## Mo-doped ZnO (P63mc, 1.39% of Zn sites substituted, 5.9×10²⁰ cm⁻³), regular array of uncharged dopant atoms, r2SCAN-optimized cell of the undoped host, site point group 3m, spin-orbit effects omitted
r²SCAN results
remark: not checked against measurements
calculated mean energy of the in-gap dopant band (majority spin, VBM = 0): 0.82 eV
calculated E_min − E_VBM for the majority-spin impurity band in the gap: 0.81 eV
calculated E_top − E_VBM of the majority-spin in-gap impurity band: 0.82 eV
occupation of the spin-up (majority) impurity band in the bandgap: 100 %
Mo-projected weight of the in-gap impurity band (majority spin): 69 %
total projected weight on Mo's neighbors of the in-gap impurity states in the majority spin channel: 19 %

## Fd-3m Si_(1−x)Mg_x with x = 0.781% (3.9×10²⁰ substitutional Mg atoms per cm³), periodic charge-neutral doping, pristine r2SCAN lattice constants, SOC not included
LAK on r2SCAN geometries results
remark: not checked against measurements; its carriers are neither clearly free nor bound; the valence band edge is ill-defined
calculated mean energy of the in-gap dopant band (majority spin, VBM = 0): 0.06 eV
calculated E_min − E_VBM for the majority-spin impurity band in the gap: 0.01 eV
calculated E_top − E_VBM of the majority-spin in-gap impurity band: 0.18 eV
occupation of the spin-up (majority) impurity band in the bandgap: 100 %
Mg-projected weight of the in-gap impurity band (majority spin): 4 %
total projected weight on Mg's neighbors of the in-gap impurity states in the majority spin channel: 26 %